Simulation summary

Ni₃PtBa₂ [No. 166] (+2% [0001] uniaxial strain) was studied in r2SCAN+SOC, where its volume equals 18.8 Å³ per atom.

WNb₂TaSe₈ [No. 187] was studied in GFN1-xTB (tight binding), where its volume equals 18.2 Å³ per atom.